r2SCAN+rVV10 predicts that BaAg2GeSe3S (P1) has an elastic modulus c24 of -4.5 GPa, an elastic modulus c25 of 4.6 GPa, an elastic modulus c26 of -7.3 GPa, an elastic modulus c34 of -6.5 GPa, an elastic modulus c35 of 8.9 GPa and an elastic modulus c36 of -3.5 GPa.

r2SCAN gives Co5Pt4 (I4/mmm) an elastic modulus c11 of 374 GPa, an elastic modulus c12 of 112 GPa, an elastic modulus c13 of 187 GPa, an elastic modulus c33 of 333 GPa, an elastic modulus c44 of 141 GPa and an elastic modulus c66 of 34.0 GPa.